Calculated properties

r2SCAN+rVV10 gives dimethylbis(methylcyclopentadienyl)hafnium adsorbed on O-terminated TiN(111) with 1 ML O on the sites of the next N layer and H on 1/3 of the O atoms (cell footprint 1.62 nm²) (remark: not checked against measurements) an adsorption energy of the intact molecule, negative when bound of -1.09 eV.
r2SCAN+rVV10 gives bis(cyclopentadienyl)dimethylhafnium adsorbed on a full inhibitor layer of trimethoxy(propyl)silane (bound by Si(nPr)(OMe)3 → SiC6H15O3* + ½ H2; 1.9 per nm²), less one molecule per cell, on bare Ru(0001) (1.57 nm² cell) (remark: not checked against measurements) an adsorption energy of the intact molecule, negative when bound of -1.61 eV.
r2SCAN+rVV10 gives dimethylbis(methylcyclopentadienyl)hafnium adsorbed on a full inhibitor layer of acetylacetone (enol) (bound by Hacac + OH* → C5H7O2* + H2O; 3.3 per nm²), less one molecule per cell, on amorphous HfO2 with 6.7×10¹⁴ OH/cm² (cell footprint 1.19 nm²) (remark: not checked against measurements; one patch of a glass that a learned potential made) an adsorption energy of the intact molecule, negative when bound of -0.70 eV.
optB88-vdW//r2SCAN+rVV10 gives bis(acetylacetonato)dioxomolybdenum adsorbed on a full inhibitor layer of butanethiol (bound by BuSH → C4H9S* + ½ H2; 6.1 per nm²), less one molecule per cell, on clean W(110) (cell footprint 1.48 nm²) (remark: not checked against measurements; the reference layer relaxed to a lower form) an adsorption energy of the intact molecule, negative when bound of -1.14 eV.